crystal & symmetry & case & method & remark & result \\
\hline
gaseous AlCl2(PH3) & - & name: dichloro(phosphine)aluminium & PBE0-D3(BJ)//ωB97X-D3(BJ) & not checked against measurements & vertical ionization energy 7.47 eV; first adiabatic ionization energy 6.37 eV; EA_v 0.98 eV; AEA (anion consists of loosely bound fragments) 1.78 eV; anion vertical detachment energy (anion consists of loosely bound fragments) 2.90 eV \\
x = 1.75 composition of a-SiOₓ modeled by Si$_{40}$O$_{70}$ & - & reaction Si-O + H2O → Si-OH + H-O of one molecule with one Si-O bond, at a typical Si–O–Si linkage of 127°, breaking bond 1.62 Å, target Si bonded to 4 O, leaving O to 2 Si & rev-vdW-DF2 on r²SCAN+rVV10 geometries & not checked against measurements; the glass is a bond-switching model & pre-reactive complex energy relative to the separated reactants (free molecule and empty glass) -0.35 eV \\
amorphous InGaZnO$_4$ with a low mass density of 5.24 g cm⁻³ & - & In atom (bonded to 5 O; 2.76 Å from the defect) at interstitial H (charge +1; as a hydroxyl; nearest metals In at 2.8 Å, Zn at 2.9 Å, In at 3.0 Å, Zn at 3.0 Å and In at 3.1 Å) & HSE06 on r²SCAN geometries & such values missed their lab check, which had only other elements; a learned potential made the glass; includes a lasting rearrangement of the glass & indium-115 quadrupolar coupling C_Q 193 MHz \\
interstitial O solute at the Σ33 ($\bar{2}$ $\bar{1}$3 5)/($\bar{3}$ $\bar{3}$ 2) asymmetric grain boundary of bcc Mo, θ = 33.6° & - & ML-potential energy ranking 3 of 90 (1 = lowest energy), solute loading 0.72 atoms per nm² & RPBE & not checked against measurements & energy change on moving the solute from its most stable site in bulk Mo to this site (negative if bound) -2.10 eV \\
the aqueous cleavage of the Si-O bond of Si(OSiH3)(OH)2-OSiH3 (a cluster model of SiO2) by water (helped by NH3) & - & 3 further explicit waters, etchant at 1 mol/L, associative path & ωB97M-V/SMD//B3LYP-D4 & this method missed its lab check & electronic energy of the reactant complex relative to the isolated reactants -57.0 kJ mol⁻¹; TS1 electronic energy relative to infinitely separated reactants (Si-O bond forming, H transferring) -16.9 kJ mol⁻¹; E$_{el}$(adduct intermediate) − E$_{el}$(separated reactants) -51.6 kJ mol⁻¹; ΔE$_{elec}$ of the Si–O bond-breaking transition state TS2 vs. separated reactants -16.3 kJ mol⁻¹; product complex (PC) electronic energy relative to infinitely separated reactants -53.3 kJ mol⁻¹ \\
molybdenum mononitride & Pnma, no. 62 & Si$_\text{i}$ diffusion, b < c < a & HSE06 on r²SCAN geometries & not checked against measurements; the perfect host can distort, which makes this less sure; a hybrid on so coarse a k-mesh is unreliable in a metal & E$_m$ along [010] 1.83 eV \\
zinc-blende boron nitride & - & V$_\text{N}$–C$_\text{B}$, lowest formation energy configuration for each q & DFT-r2SCAN & the pair may not be bound; not checked against measurements & relaxation volume for q = +2, E$_F$ at the VBM -0.1 Å3; relaxation volume at charge +2, Fermi level at the bottom of the conduction band 1.0 Å3; dE_f/dε_∥ ((001) biaxial strain, tension positive, charge state +2, E$_F$ = E$_{VBM}$) 3 meV/%; strain sensitivity of the defect formation energy under [110] uniaxial tensile stress, signed minimum over orientations (q = +2, Fermi level at VBM) -3 meV/%; upper limit over orientations of the formation energy vs. tensile strain slope, uniaxial stress along [110], charge +2, Fermi energy at the valence band edge 7 meV/% \\
complex of O_Te and an adjacent in-plane V_Te in a free-standing 2H-phase MoTe$_2$ monolayer & - & - & rev-vdW-DF2 & such values missed their lab check & (0/-) thermodynamic transition level above the valence band edge 0.99 eV; (0/-) thermodynamic transition level below the conduction band edge 0.12 eV; vacuum-referenced (0/-1) charge transition level -4.09 eV; (-/2-) thermodynamic transition level above the valence band edge 1.81 eV; (-/2-) thermodynamic transition level below the conduction band edge -0.70 eV; vacuum-referenced (-1/-2) charge transition level -3.27 eV \\
bare TiN(100) surface & - & bis(ethylbenzene)molybdenum adsorbed on a full inhibitor layer of acetylacetone (enol) (bound by Hacac → C5H7O2* + ½ H2; 3.4 per nm²), less one molecule per cell,, simulation cell cross-section 1.78 nm² & optB88-vdW//r²SCAN+rVV10 & not checked against measurements; its electronic state is in doubt & molecular adsorption energy (negative if bound) -0.95 eV \\
the gas-phase dissociation GeHBr2 → GeBr2 + H & - & - & CCSD(T)//ωB97X-D3(BJ) & not checked against measurements & bond dissociation energy at 0 K 1.36 eV \\
wurtzite GaN containing 33.3 at.% indium relative to total cations & - & (0001) growth plane, +1% biaxial strain, one quasi-random Ga$_{32}$In$_{16}$N$_{48}$ simulation cell, free of domain walls & DFT-PBEsol & the same calculation in r2SCAN+rVV10 missed its lab check & effective piezoelectric coefficient d$_{33}$,f of a clamped film along the film normal 3.56 pm/V \\
neutral Cr atom interacting with a neutral I atom in vacuum & - & projectile: I, target: Cr at rest, energy: lab frame, scattering: classical, potential: repulsive part, state: lowest found & scalar-relativistic r²SCAN & not checked against measurements & nuclear contribution to the stopping cross section at 344 eV 666 eV Å²; nuclear contribution to the stopping cross section at 1032 eV 1230 eV Å²; nuclear contribution to the stopping cross section at 3441 eV 2120 eV Å²; nuclear contribution to the stopping cross section at 10322 eV 3310 eV Å² \\
surface decomposition of WOCl$_2$* to WOCl* + Cl* on the Si termination of tetragonal-phase WSi$_2$(112) & - & - & harmonic transition-state theory on r²SCAN+rVV10//rev-vdW-DF2 & the same calculation in rev-vdW-DF2 missed its lab check on barriers & log₁₀ of the forward rate constant k$_f$ (s⁻¹) at 200 °C 11.6; log₁₀ of the forward rate constant k$_f$ (s⁻¹) at 300 °C 11.8; log₁₀ of the forward rate constant k$_f$ (s⁻¹) at 400 °C 12.0; lg(k$_{rev}$/s⁻¹) at 300 °C, site-normalised, unit coverages 2.4 \\
Hf$_{0.5}$Zr$_{0.5}$O$_2$ + 6.25 at.% Ce (cation basis), orthorhombic Pbca, antipolar & - & in-plane lattice fixed to the polar phase's (001) plane at 0% biaxial strain, most stable orientation of this phase, one Hf$_{15}$Zr$_{15}$Ce$_2$O$_{64}$ special quasirandom structure & DFT (LDA) & not checked against measurements & shortest axis of the pseudocubic unit cell 5.003 Å; intermediate pseudo-cubic cell parameter 5.025 Å; largest pseudocubic lattice parameter 5.215 Å \\
gaseous SiCl3(NH2) & - & name: aminotrichlorosilane & r²SCAN-D4//ωB97X-D3(BJ) & not checked against measurements & vertical ionization energy 10.17 eV; first adiabatic ionization energy 9.73 eV; EA_adiab 0.52 eV; anion vertical detachment energy 2.65 eV \\
2L MoSe$_2$ (3R, AbA/BcB) & - & -2% in-plane biaxial strain, sites labeled bottom to top, uppercase for anions and lowercase for cations & optB86b-vdW & not checked against measurements & absolute VBM position (referenced to the vacuum above) -5.396 eV; E$_{CBM}$ w.r.t. the vacuum above the top surface -4.161 eV \\